Formula  Space group  Case  Method  Eg (PBEsol) [eV]
CaPd4Te2  P42/mnm  compare: mixture  DFT-PBEsol  0.00
tetragonal Nb2RuB2  No. 128  compare: mixture  DFT-PBEsol  0.00